Formula	Space group	Functional	Wavenumber of the lowest-lying optical phonon at the Brillouin zone centre (negative if imaginary) [1/cm]
TaCrCN	R3m	SevenNet-l3i5 (machine-learned potential)	-90.14
chalcopyrite MgSiSb$_{2}$	-	PBEsol	42.87